Calculated properties

Within DFT (r2SCAN), a Si vacancy near the interface of SiO2 on the polar faces of 4H-SiC (model 3) (0.6 Å into the 4H-SiC from interface 1, the Si face, (0001), of 4H-SiC against SiO2, at a site bonded to 3 C + 1 O) (remark: one site in one model; a metastable level in HSE06; the defect moves or rebonds away from this site; includes a wider rearrangement of the stack; the same calculation in HSE06 missed its lab check) is found to have a 0/-1 CTL referenced to the 4H-SiC VBM of 1.82 eV.